formula & system & theory & remark & result \\
\hline
gas-phase reaction VI2 → VI + I & - & a collision-limit estimate on CCSD(T)//PBE0-D3(BJ) & not checked against measurements; the program warned about an electronic state; a large T1 diagnostic & log10 of an upper bound on the high-pressure rate constant in s⁻¹ at 200 °C -20.7; log10 of an upper bound on the high-pressure rate constant in s⁻¹ at 300 °C -14.2; log10 of an upper bound on the high-pressure rate constant in s⁻¹ at 400 °C -9.6 \\
the gas-phase reaction Fe(Me-amd)3 → Fe(Me-amd)2 + Me-amd & Me-amd: N,N'-dimethylacetamidinato & a collision-limit estimate on r²SCAN-D4//PBE0-D3(BJ) & not checked against measurements; a ground state's spin is unsure & log10 of an upper bound on the high-pressure rate constant in s⁻¹ at 300 °C 0.6 \\
the gas-phase reaction Pt(PF3)3 → Pt(PF3)2 + PF3 & - & a collision-limit estimate on ωB97M-V//PBE0-D3(BJ) & not checked against measurements & log10 of an upper bound on the high-pressure rate constant in s⁻¹ at 200 °C 4.7; log10 of an upper bound on the high-pressure rate constant in s⁻¹ at 300 °C 7.2; log10 of an upper bound on the high-pressure rate constant in s⁻¹ at 400 °C 9.0 \\
the gas-phase reaction Ta(SiH3)F4 → TaF4 + SiH3 & - & a collision-limit estimate on r²SCAN-D4//PBE0-D3(BJ) & not checked against measurements & log10 of an upper bound on the high-pressure rate constant in s⁻¹ at 200 °C -5.8; log10 of an upper bound on the high-pressure rate constant in s⁻¹ at 300 °C -1.7; log10 of an upper bound on the high-pressure rate constant in s⁻¹ at 400 °C 1.2 \\
the gas-phase reaction [Ag(Me-amd)]2 → 2 Ag(Me-amd) & Me-amd: N,N'-dimethylacetamidinato & a collision-limit estimate on ωB97M-V//PBE0-D3(BJ) & not checked against measurements; unsure, as CCSD(T) disagrees & log10 of an upper bound on the high-pressure rate constant in s⁻¹ at 400 °C -0.5 \\
gas-phase reaction Cu(hfac)(CNMe) → Cu(hfac) + CNMe & CNMe: methyl isocyanide, hfac: hexafluoroacetylacetonato & a collision-limit estimate on CCSD(T)//PBE0-D3(BJ) & not checked against measurements & log10 of an upper bound on the high-pressure rate constant in s⁻¹ at 200 °C -3.8; log10 of an upper bound on the high-pressure rate constant in s⁻¹ at 300 °C 0.0; log10 of an upper bound on the high-pressure rate constant in s⁻¹ at 400 °C 2.6 \\
gas-phase reaction WOF4(NH3) → WOF4 + NH3 & - & a collision-limit estimate on ωB97M(2)//PBE0-D3(BJ) & not checked against measurements & log10 of an upper bound on the high-pressure rate constant in s⁻¹ at 200 °C 5.2; log10 of an upper bound on the high-pressure rate constant in s⁻¹ at 300 °C 7.2; log10 of an upper bound on the high-pressure rate constant in s⁻¹ at 400 °C 8.6 \\
gas-phase reaction Fe(CO)4(PF3) → Fe(CO)4 + PF3 & - & a collision-limit estimate on ωB97M(2)//PBE0-D3(BJ) & not checked against measurements; far from the other functionals; a ground state's spin is unsure & log10 of an upper bound on the high-pressure rate constant in s⁻¹ at 400 °C 0.3 \\